## Ga7Pd3 [#229], r2SCAN structure
r2SCAN + Boltzmann transport with a constant mean free path results
remark: this method missed its lab check; the mean Hall coefficient's sign depends on the scattering that is assumed
weak-field ordinary Hall coefficient at 295 K: 2.32 ×10⁻¹⁰ m³/C

## Ni6Lu3Si2 [#229], r2SCAN structure
r2SCAN + Boltzmann transport with a constant mean free path results
remark: this method missed its lab check; the bands' parts of the mean Hall coefficient nearly cancel, so unequal scattering could change even its sign
weak-field ordinary Hall coefficient at 295 K: -13.3 ×10⁻¹⁰ m³/C

## Au3Sr7 [#186], r2SCAN structure
r2SCAN + Boltzmann transport with a constant relaxation time results
remark: this method missed its lab check on Hall coefficients for a constant mean free path
low-field ordinary Hall constant at 295 K for a field applied along the a direction (positive if hole-like): -2.69 ×10⁻¹⁰ m³/C
low-field ordinary Hall coeff. (295 K, B ∥ c, n-type negative): 22.5 ×10⁻¹⁰ m³/C
orientationally averaged weak-field ordinary Hall coefficient at 295 K: 5.69 ×10⁻¹⁰ m³/C

## Al2Ru3B2 [#65], r2SCAN structure, axes c < a < b
PBEsol + Boltzmann transport with a constant mean free path results
remark: the same calculation in r2SCAN missed its lab check
low-field ordinary Hall constant at 295 K for a field applied along the a direction (positive if hole-like): 0.572 ×10⁻¹⁰ m³/C
weak-field ordinary Hall coefficient at 295 K with the magnetic field along the b axis: 0.812 ×10⁻¹⁰ m³/C
low-field ordinary Hall coeff. (295 K, B ∥ c, n-type negative): 0.724 ×10⁻¹⁰ m³/C
orientationally averaged weak-field ordinary Hall coefficient at 295 K: 0.703 ×10⁻¹⁰ m³/C

## LuHCl [#166], r2SCAN structure
HSE06 + Boltzmann transport with a constant mean free path results
remark: the same calculation in r2SCAN missed its lab check; without dispersion, so weakly bound layers or chains may lie too far apart; a component's sign depends on the scattering that is assumed; so anisotropic that a polycrystal's value can lie far from the mean
low-field ordinary Hall constant at 295 K for a field applied along the a direction (positive if hole-like): -100 ×10⁻¹⁰ m³/C
low-field ordinary Hall coeff. (295 K, B ∥ c, n-type negative): -29.5 ×10⁻¹⁰ m³/C
orientationally averaged weak-field ordinary Hall coefficient at 295 K: -76.6 ×10⁻¹⁰ m³/C

## Mo2Hf [#194], r2SCAN structure
PBEsol + Boltzmann transport with a constant mean free path results
remark: the same calculation in r2SCAN missed its lab check
low-field ordinary Hall constant at 295 K for a field applied along the a direction (positive if hole-like): -1.35 ×10⁻¹⁰ m³/C
low-field ordinary Hall coeff. (295 K, B ∥ c, n-type negative): 5.30 ×10⁻¹⁰ m³/C
orientationally averaged weak-field ordinary Hall coefficient at 295 K: 0.863 ×10⁻¹⁰ m³/C

## IrTi [#123], r2SCAN structure
HSE06 + Boltzmann transport with a constant relaxation time results
remark: the same calculation in r2SCAN missed its lab check on Hall coefficients for a constant mean free path; the lattice has imaginary phonons at 295 K in one or more functionals; the mean Hall coefficient's sign depends on the scattering that is assumed
low-field ordinary Hall constant at 295 K for a field applied along the a direction (positive if hole-like): 0.859 ×10⁻¹⁰ m³/C
low-field ordinary Hall coeff. (295 K, B ∥ c, n-type negative): 0.126 ×10⁻¹⁰ m³/C
orientationally averaged weak-field ordinary Hall coefficient at 295 K: 0.615 ×10⁻¹⁰ m³/C

## Zr3O [#155], r2SCAN structure
r2SCAN + Boltzmann transport with a constant relaxation time results
remark: this method missed its lab check on Hall coefficients for a constant mean free path; so anisotropic that a polycrystal's value can lie far from the mean
low-field ordinary Hall constant at 295 K for a field applied along the a direction (positive if hole-like): -10.1 ×10⁻¹⁰ m³/C
low-field ordinary Hall coeff. (295 K, B ∥ c, n-type negative): 2.32 ×10⁻¹⁰ m³/C
orientationally averaged weak-field ordinary Hall coefficient at 295 K: -5.99 ×10⁻¹⁰ m³/C

## A7 P [R-3m], r2SCAN structure
PBEsol + Boltzmann transport with a constant relaxation time results
remark: the same calculation in r2SCAN missed its lab check on Hall coefficients for a constant mean free path; without dispersion, so weakly bound layers or chains may lie too far apart; the mean Hall coefficient's sign depends on the scattering that is assumed
low-field ordinary Hall constant at 295 K for a field applied along the a direction (positive if hole-like): 15.0 ×10⁻¹⁰ m³/C
low-field ordinary Hall coeff. (295 K, B ∥ c, n-type negative): 2.37 ×10⁻¹⁰ m³/C
orientationally averaged weak-field ordinary Hall coefficient at 295 K: 10.8 ×10⁻¹⁰ m³/C

## tetragonal PdO [#131], r2SCAN structure
PBEsol + Boltzmann transport with a constant relaxation time results
remark: the same calculation in r2SCAN missed its lab check on Hall coefficients for a constant mean free path; it has a gap, or nearly one, in some functional, so may be no metal; the mean Hall coefficient's sign depends on the scattering that is assumed
low-field ordinary Hall constant at 295 K for a field applied along the a direction (positive if hole-like): -14.9 ×10⁻¹⁰ m³/C
low-field ordinary Hall coeff. (295 K, B ∥ c, n-type negative): 15.5 ×10⁻¹⁰ m³/C
orientationally averaged weak-field ordinary Hall coefficient at 295 K: -4.77 ×10⁻¹⁰ m³/C

## cubic NbSrO3, r2SCAN structure
r2SCAN + Boltzmann transport with a constant mean free path results
remark: this method missed its lab check
weak-field ordinary Hall coefficient at 295 K: -3.09 ×10⁻¹⁰ m³/C

## PbAgY [#189], r2SCAN structure
LAK + Boltzmann transport with a constant relaxation time results
remark: the same calculation in r2SCAN missed its lab check on Hall coefficients for a constant mean free path; so anisotropic that a polycrystal's value can lie far from the mean
low-field ordinary Hall constant at 295 K for a field applied along the a direction (positive if hole-like): -50.8 ×10⁻¹⁰ m³/C
low-field ordinary Hall coeff. (295 K, B ∥ c, n-type negative): 196 ×10⁻¹⁰ m³/C
orientationally averaged weak-field ordinary Hall coefficient at 295 K: 31.5 ×10⁻¹⁰ m³/C

## Ba2Nb5O9 [P4/mmm], r2SCAN structure
r2SCAN + SOC + Boltzmann transport with a constant relaxation time results
remark: the same calculation in r2SCAN missed its lab check on Hall coefficients for a constant mean free path; so anisotropic that a polycrystal's value can lie far from the mean
low-field ordinary Hall constant at 295 K for a field applied along the a direction (positive if hole-like): -6.66 ×10⁻¹⁰ m³/C
low-field ordinary Hall coeff. (295 K, B ∥ c, n-type negative): -3.25 ×10⁻¹⁰ m³/C
orientationally averaged weak-field ordinary Hall coefficient at 295 K: -5.52 ×10⁻¹⁰ m³/C

## In4PdSr [#63], r2SCAN structure, axes a < c < b
LAK + Boltzmann transport with a constant relaxation time results
remark: the same calculation in r2SCAN missed its lab check on Hall coefficients for a constant mean free path; a component's sign depends on the scattering that is assumed
low-field ordinary Hall constant at 295 K for a field applied along the a direction (positive if hole-like): -0.444 ×10⁻¹⁰ m³/C
weak-field ordinary Hall coefficient at 295 K with the magnetic field along the b axis: -0.157 ×10⁻¹⁰ m³/C
low-field ordinary Hall coeff. (295 K, B ∥ c, n-type negative): 1.25 ×10⁻¹⁰ m³/C
orientationally averaged weak-field ordinary Hall coefficient at 295 K: 0.215 ×10⁻¹⁰ m³/C

## Ti6Ge5 [#72], r2SCAN structure, axes c < a < b
HSE06 + Boltzmann transport with a constant relaxation time results
remark: the same calculation in r2SCAN missed its lab check on Hall coefficients for a constant mean free path; the mean Hall coefficient's sign depends on the scattering that is assumed; so anisotropic that a polycrystal's value can lie far from the mean
low-field ordinary Hall constant at 295 K for a field applied along the a direction (positive if hole-like): 8.00 ×10⁻¹⁰ m³/C
weak-field ordinary Hall coefficient at 295 K with the magnetic field along the b axis: 0.367 ×10⁻¹⁰ m³/C
low-field ordinary Hall coeff. (295 K, B ∥ c, n-type negative): -1.37 ×10⁻¹⁰ m³/C
orientationally averaged weak-field ordinary Hall coefficient at 295 K: 2.33 ×10⁻¹⁰ m³/C

## PtTaTe5 [#63], r2SCAN structure, axes a < b < c
r2SCAN + SOC + Boltzmann transport with a constant relaxation time results
remark: the same calculation in r2SCAN missed its lab check on Hall coefficients for a constant mean free path; without dispersion, so weakly bound layers or chains may lie too far apart; so anisotropic that a polycrystal's value can lie far from the mean
low-field ordinary Hall constant at 295 K for a field applied along the a direction (positive if hole-like): -1.41 ×10⁻¹⁰ m³/C
weak-field ordinary Hall coefficient at 295 K with the magnetic field along the b axis: 6.23 ×10⁻¹⁰ m³/C
low-field ordinary Hall coeff. (295 K, B ∥ c, n-type negative): -11.5 ×10⁻¹⁰ m³/C
orientationally averaged weak-field ordinary Hall coefficient at 295 K: -2.22 ×10⁻¹⁰ m³/C

## SnP3 [R-3m], r2SCAN structure
r2SCAN + SOC + Boltzmann transport with a constant relaxation time results
remark: the same calculation in r2SCAN missed its lab check on Hall coefficients for a constant mean free path
low-field ordinary Hall constant at 295 K for a field applied along the a direction (positive if hole-like): -8.19 ×10⁻¹⁰ m³/C
low-field ordinary Hall coeff. (295 K, B ∥ c, n-type negative): -5.30 ×10⁻¹⁰ m³/C
orientationally averaged weak-field ordinary Hall coefficient at 295 K: -7.23 ×10⁻¹⁰ m³/C

## InPdLi2 [#216], r2SCAN structure
r2SCAN + Boltzmann transport with a constant mean free path results
remark: this method missed its lab check; the mean Hall coefficient's sign depends on the scattering that is assumed; the bands' parts of the mean Hall coefficient nearly cancel, so unequal scattering could change even its sign
weak-field ordinary Hall coefficient at 295 K: -0.059 ×10⁻¹⁰ m³/C

## Pd3S [#63], r2SCAN structure, axes b < c < a
r2SCAN + SOC + Boltzmann transport with a constant mean free path results
remark: the same calculation in r2SCAN missed its lab check; the mean Hall coefficient's sign depends on the scattering that is assumed; so anisotropic that a polycrystal's value can lie far from the mean
low-field ordinary Hall constant at 295 K for a field applied along the a direction (positive if hole-like): -8.71 ×10⁻¹⁰ m³/C
weak-field ordinary Hall coefficient at 295 K with the magnetic field along the b axis: 3.59 ×10⁻¹⁰ m³/C
low-field ordinary Hall coeff. (295 K, B ∥ c, n-type negative): 3.23 ×10⁻¹⁰ m³/C
orientationally averaged weak-field ordinary Hall coefficient at 295 K: -0.627 ×10⁻¹⁰ m³/C

## orthorhombic NiTa2Se5, r2SCAN structure, axes a < b < c
r2SCAN + Boltzmann transport with a constant relaxation time results
remark: this method missed its lab check on Hall coefficients for a constant mean free path; without dispersion, so weakly bound layers or chains may lie too far apart; the mean Hall coefficient's sign depends on the scattering that is assumed; so anisotropic that a polycrystal's value can lie far from the mean
low-field ordinary Hall constant at 295 K for a field applied along the a direction (positive if hole-like): -20.5 ×10⁻¹⁰ m³/C
weak-field ordinary Hall coefficient at 295 K with the magnetic field along the b axis: 134 ×10⁻¹⁰ m³/C
low-field ordinary Hall coeff. (295 K, B ∥ c, n-type negative): -59.5 ×10⁻¹⁰ m³/C
orientationally averaged weak-field ordinary Hall coefficient at 295 K: 18.0 ×10⁻¹⁰ m³/C

## ZnHf2 [#139], r2SCAN structure
LAK + Boltzmann transport with a constant relaxation time results
remark: the same calculation in r2SCAN missed its lab check on Hall coefficients for a constant mean free path
low-field ordinary Hall constant at 295 K for a field applied along the a direction (positive if hole-like): -3.11 ×10⁻¹⁰ m³/C
low-field ordinary Hall coeff. (295 K, B ∥ c, n-type negative): -1.81 ×10⁻¹⁰ m³/C
orientationally averaged weak-field ordinary Hall coefficient at 295 K: -2.68 ×10⁻¹⁰ m³/C

## Rh3Se8 [#148], r2SCAN structure
PBEsol + Boltzmann transport with a constant relaxation time results
remark: the same calculation in r2SCAN missed its lab check on Hall coefficients for a constant mean free path; so anisotropic that a polycrystal's value can lie far from the mean
low-field ordinary Hall constant at 295 K for a field applied along the a direction (positive if hole-like): -4.99 ×10⁻¹⁰ m³/C
low-field ordinary Hall coeff. (295 K, B ∥ c, n-type negative): -11.9 ×10⁻¹⁰ m³/C
orientationally averaged weak-field ordinary Hall coefficient at 295 K: -7.29 ×10⁻¹⁰ m³/C

## Lu5Ni2In4 [Pbam], r2SCAN structure, axes c < a < b
PBEsol + Boltzmann transport with a constant relaxation time results
remark: the same calculation in r2SCAN missed its lab check on Hall coefficients for a constant mean free path; so anisotropic that a polycrystal's value can lie far from the mean
low-field ordinary Hall constant at 295 K for a field applied along the a direction (positive if hole-like): -3.16 ×10⁻¹⁰ m³/C
weak-field ordinary Hall coefficient at 295 K with the magnetic field along the b axis: 2.19 ×10⁻¹⁰ m³/C
low-field ordinary Hall coeff. (295 K, B ∥ c, n-type negative): 2.73 ×10⁻¹⁰ m³/C
orientationally averaged weak-field ordinary Hall coefficient at 295 K: 0.588 ×10⁻¹⁰ m³/C

## HgHf2 [#139], r2SCAN structure
PBEsol + Boltzmann transport with a constant relaxation time results
remark: the same calculation in r2SCAN missed its lab check on Hall coefficients for a constant mean free path; the lattice has imaginary phonons at 295 K in one or more functionals; the mean Hall coefficient's sign depends on the scattering that is assumed
low-field ordinary Hall constant at 295 K for a field applied along the a direction (positive if hole-like): -0.827 ×10⁻¹⁰ m³/C
low-field ordinary Hall coeff. (295 K, B ∥ c, n-type negative): 0.419 ×10⁻¹⁰ m³/C
orientationally averaged weak-field ordinary Hall coefficient at 295 K: -0.412 ×10⁻¹⁰ m³/C

## cubic Laves phase Ir2Sc, r2SCAN structure
LAK + Boltzmann transport with a constant relaxation time results
remark: the same calculation in r2SCAN missed its lab check on Hall coefficients for a constant mean free path; the lattice has imaginary phonons at 295 K in one or more functionals; the mean Hall coefficient's sign depends on the scattering that is assumed
weak-field ordinary Hall coefficient at 295 K: -6.72 ×10⁻¹⁰ m³/C

## TlTi2C MAX phase, r2SCAN structure
PBEsol + Boltzmann transport with a constant relaxation time results
remark: the same calculation in r2SCAN missed its lab check on Hall coefficients for a constant mean free path; so anisotropic that a polycrystal's value can lie far from the mean
low-field ordinary Hall constant at 295 K for a field applied along the a direction (positive if hole-like): 1.23 ×10⁻¹⁰ m³/C
low-field ordinary Hall coeff. (295 K, B ∥ c, n-type negative): 2.32 ×10⁻¹⁰ m³/C
orientationally averaged weak-field ordinary Hall coefficient at 295 K: 1.59 ×10⁻¹⁰ m³/C

## PtLa [#63], r2SCAN structure, axes a < c < b
r2SCAN + Boltzmann transport with a constant relaxation time results
remark: this method missed its lab check on Hall coefficients for a constant mean free path
low-field ordinary Hall constant at 295 K for a field applied along the a direction (positive if hole-like): -1.15 ×10⁻¹⁰ m³/C
weak-field ordinary Hall coefficient at 295 K with the magnetic field along the b axis: -1.06 ×10⁻¹⁰ m³/C
low-field ordinary Hall coeff. (295 K, B ∥ c, n-type negative): -0.333 ×10⁻¹⁰ m³/C
orientationally averaged weak-field ordinary Hall coefficient at 295 K: -0.848 ×10⁻¹⁰ m³/C

## Ni4La3Si4 [#71], r2SCAN structure, axes a < b < c
HSE06 + Boltzmann transport with a constant relaxation time results
remark: the same calculation in r2SCAN missed its lab check on Hall coefficients for a constant mean free path; a component's sign depends on the scattering that is assumed
low-field ordinary Hall constant at 295 K for a field applied along the a direction (positive if hole-like): 2.60 ×10⁻¹⁰ m³/C
weak-field ordinary Hall coefficient at 295 K with the magnetic field along the b axis: 4.80 ×10⁻¹⁰ m³/C
low-field ordinary Hall coeff. (295 K, B ∥ c, n-type negative): -1.18 ×10⁻¹⁰ m³/C
orientationally averaged weak-field ordinary Hall coefficient at 295 K: 2.08 ×10⁻¹⁰ m³/C

## Ni7Hf3 [#2], r2SCAN structure, axes a < b < c
LAK + Boltzmann transport with a constant relaxation time results
remark: the same calculation in r2SCAN missed its lab check on Hall coefficients for a constant mean free path
orientationally averaged weak-field ordinary Hall coefficient at 295 K: 4.10 ×10⁻¹⁰ m³/C

## Au2HfAl [Fm-3m], r2SCAN structure
r2SCAN + SOC + Boltzmann transport with a constant relaxation time results
remark: the same calculation in r2SCAN missed its lab check on Hall coefficients for a constant mean free path; the lattice has imaginary phonons at 295 K in one or more functionals
weak-field ordinary Hall coefficient at 295 K: -3.81 ×10⁻¹⁰ m³/C

## CuLuSb2 [#129], r2SCAN structure
LAK + Boltzmann transport with a constant mean free path results
remark: the same calculation in r2SCAN missed its lab check; the mean Hall coefficient's sign depends on the scattering that is assumed; so anisotropic that a polycrystal's value can lie far from the mean
low-field ordinary Hall constant at 295 K for a field applied along the a direction (positive if hole-like): -0.146 ×10⁻¹⁰ m³/C
low-field ordinary Hall coeff. (295 K, B ∥ c, n-type negative): 1.68 ×10⁻¹⁰ m³/C
orientationally averaged weak-field ordinary Hall coefficient at 295 K: 0.462 ×10⁻¹⁰ m³/C

## Al3La2Ge4 [#64], r2SCAN structure, axes a < c < b
HSE06 + Boltzmann transport with a constant mean free path results
remark: the same calculation in r2SCAN missed its lab check; the mean Hall coefficient's sign depends on the scattering that is assumed; so anisotropic that a polycrystal's value can lie far from the mean
low-field ordinary Hall constant at 295 K for a field applied along the a direction (positive if hole-like): -0.522 ×10⁻¹⁰ m³/C
weak-field ordinary Hall coefficient at 295 K with the magnetic field along the b axis: 3.87 ×10⁻¹⁰ m³/C
low-field ordinary Hall coeff. (295 K, B ∥ c, n-type negative): -3.52 ×10⁻¹⁰ m³/C
orientationally averaged weak-field ordinary Hall coefficient at 295 K: -0.060 ×10⁻¹⁰ m³/C